{"formula": "reaction CH3C(CH2)CH2* → tmm* + H* on Hf/N-terminated HfN(100)", "case": "tmm: trimethylenemethane", "xc": "RPBE//rev-vdW-DF2", "Ea from the adsorbed reactant [eV]": 1.31}
{"formula": "H abstraction from adsorbed SiH2OC(CH3)(CHC(CH3)(O)), giving SiHOC(CH3)(CHC(CH3)(O))* + H*, on Rh(100)", "xc": "optB88-vdW//rev-vdW-DF2", "remark": "the same calculation in rev-vdW-DF2 missed its lab check", "Ea from the adsorbed reactant [eV]": 0.36}
{"formula": "Al(acac)(CH3)2(ads) → Al(CH3)2(ads) + acac(ads) on Cu(111)", "case": "acac: acetylacetonate", "xc": "optB88-vdW//rev-vdW-DF2", "remark": "the same calculation in rev-vdW-DF2 missed its lab check; DFT didn't follow the whole path; the top lies below the separated reactants or products", "Ea from the adsorbed reactant [eV]": 1.56, "ETS − E(gas-phase reactant) [eV]": 0.66}
{"formula": "reaction MoHCp2* → MoH(Cp)* + (Cp)* on Mo/Si-terminated tetragonal MoSi2(110)", "xc": "r2SCAN+rVV10//rev-vdW-DF2", "remark": "the same calculation in rev-vdW-DF2 missed its lab check", "Ea from the adsorbed reactant [eV]": 0.50}